DFT results

tetragonal manganese gallium nitride MnGaN2 (space group I-42d) was studied in DFT (r2SCAN), where its formation energy from the elements equals -0.43 eV per atom.